Simulation summary

| crystal | symmetry | method | result | experiment |
|---|---|---|---|---|
| Cu3ZnAl2 | Imma | DFT-r2SCAN | volume 13 Å³ per atom | - |
| PbSc2S4 | Pnma | DFT-r2SCAN | formation energy -1.8 eV per atom | - |
| Tm2Ni2In | Cmmm | DFT-r2SCAN | states at the Fermi level per eV per atom of its element (Tm 5d) 0.44; states at the Fermi level per eV per atom of its element (Ni 3d) 0.38; states at the Fermi level per eV per atom of its element (In 5s) 0.037; states at the Fermi level per eV per atom of its element (In 5p) 0.42 | - |
| Ac4Rh3 | C2/m | DFT-r2SCAN | states at the Fermi level 0.59 per eV per atom | - |
| Ti2NiRu | P4/mmm | DFT-r2SCAN | shear modulus 82.2 GPa; Young's modulus 216 GPa; Poisson ratio 0.31; density 7.61 g/cm³; hydrostatic bulk modulus 194 GPa; universal anisotropy index 0.05 | - |
| Cu3(SeO3)2F2 | C2/m | r²SCAN+rVV10 shifted to the HSE06 gap | onset of direct absorption at 1 per μm 3.73 eV; theoretical onset above band gap 0.01 eV; onset of direct absorption at 10 per μm 3.77 eV; direct absorption at 589 nm 0.00 per μm; efficiency of an ideal solar cell 0.5 μm thick by direct absorption 0.5 % | - |
| Al2CrS4 | I-4 | DFT-r2SCAN | Curie Weiss temperature -6.2 K | - |
| Sr2MnBr6 | P2_1/c | r²SCAN+U+rVV10 | field gradient Vzz (Sr) -2.99 ×10²¹ V/m²; field gradient's asymmetry (Sr) 0.25; quadrupole coupling size (Sr) 22.1 MHz; highest NQR line (Sr) 3.66 MHz; field gradient Vzz (Mn) 1.83 ×10²¹ V/m²; field gradient's asymmetry (Mn) 0.97 | - |
| KCu2CrCl8 | P-1 | r²SCAN+U+rVV10 | formation energy -1.2 eV per atom | - |
| Sc4Ti2Ga3N3 | C2/c | DFT-r2SCAN | resistivity times mean free path along worst axis 79.2 ×10⁻¹⁶ Ω m² | - |
| AuN2Te | P-1 | r²SCAN+rVV10 | hole density of states mass 3.9 m_e; effective density of valence states at 300 K 2e+20 per cm³; distance to the next valence band 0.04 eV | - |
| Cs3PSe4 | Pnma | r²SCAN+rVV10 | energy above hull 0.0 meV/atom; cohesive energy 3.19 eV/atom; density 4.23 g/cm³ | - |
| VWP2 | P-3m1 | DFT-r2SCAN | permittivity at 633 nm (ε1) 2.0; permittivity at 633 nm (ε2) 22 | - |
| Hg3InAsSCl4 | P63mc | r²SCAN+rVV10 | theoretical least direct gap 2.79 eV; theoretical band gap with spin-orbit coupling 2.49 eV | - |
| Ta3O7F | Cmmm | DFT-r2SCAN | density 8.36 g/cm³ | - |
| LiLaHf2N4 | Cmcm | DFT-r2SCAN | formation energy -1.7 eV per atom | - |
| Al5S8 | F-43m | DFT-r2SCAN | plasma frequency 1.49 eV; rms Fermi velocity 2.11 ×10⁵ m/s; resistivity times mean free path 51.3 ×10⁻¹⁶ Ω m²; spin polarisation of current -97 % | - |
| Zn3Ga7 | C2/m | DFT-r2SCAN | mean Bader charge (Zn) 0.04 e; mean Bader charge (Ga) -0.02 e | - |
| CaPtAl4 | Cmcm | DFT-r2SCAN | width of hyperbolic range 0.00 eV; mean interband ε2 from 800 to 2500 nm 39 | - |
| Tl3PbIn3Br8 | R-3m | r²SCAN+rVV10 | electron density of states mass 0.30 m_e; effective density of conduction states at 300 K 4.1e+18 per cm³; distance to the next conduction band 0.15 eV; hole mass 0.41 m_e; hole density of states mass 0.75 m_e; effective density of valence states at 300 K 1.6e+19 per cm³ | - |
| BiGaCl4 | C2/c | r²SCAN+rVV10 | distance to the next valence band 0.02 eV | - |
| HPC-bismuth(III) oxide | - | DFT-r2SCAN | r2SCAN gap without the coupling 1.97 eV | Bi2O3 (β): band gap 2.75 eV (powder, particles about 150 nm) |
| Y2Ir4AlGe3 | P-4m2 | DFT-r2SCAN | reflectance (450 nm) 48 %; reflectance (550 nm) 47 %; reflectance (633 nm) 51 %; reflectance (650 nm) 52 % | - |
| FeRh2 | Cm | DFT-r2SCAN | mean Bader basin volume (Fe) 10.6 Å³; mean Bader basin volume (Rh) 14.7 Å³ | - |